When In3Zr (No. 139) is calculated with r²SCAN, the density is 8.12 g/cm³, the energy above competing phases is -14 meV/atom, the cohesive energy is 3.55 eV/atom and the states at Fermi level is 0.28 per eV per atom.

We ran HSE06 on Ag2SiSrTe4 (No. 121) and found that its formation energy is -0.60 eV per atom.

We ran r2SCAN+rVV10 on F7PPb (No. 2) and found that its volume is 12.1 Å³ per atom.

When AgC4NaSr (No. 63) is calculated with r²SCAN, the calculated least direct gap is 2.32 eV.

We ran r²SCAN on NiP2PtSc2 (No. 11) and found that its magnetic moment is 0.00 μB per atom.

When F6RhTl (No. 148) is calculated with r²SCAN, the density is 6.47 g/cm³, the energy above competing phases is 17 meV/atom and the cohesive energy is 3.49 eV/atom.

We ran r²SCAN on Lu2NiPt (Amm2) and found that its shear modulus is 33 GPa and its Young's modulus is 90 GPa.

We ran r²SCAN on CuF4 (No. 64) and found that its density is 4.00 g/cm³, its energy above competing phases is 163 meV/atom, its cohesive energy is 2.66 eV/atom and its states at Fermi level is 0.28 per eV per atom.